First-principles data

At the r2SCAN+U, with HSE06's ε∞ level, NiBaRa2O4 (P4/nmm) shows a static dielectric constant ε0 of 29.4.